Simulation summary

## Al1 Ni1 Rh1 Zn1 (#216)
r²SCAN results
incompressibility: 189 GPa

## Mo4 Si3 Ta1 (#140)
r²SCAN results
reflectivity at 450 nm: 48 %
reflectivity at 550 nm: 54 %
reflectivity at 633 nm: 56 %
reflectivity at 650 nm: 56 %

## La1 Mg5 Ru2 (#138)
r²SCAN results
volume: 21.1 Å³ per atom

## DyH2I (R-3m)
r²SCAN+rVV10 results
effective mass of electrons in the (001) plane: 0.99 m_e
c-axis electron effective mass: 2.5 m_e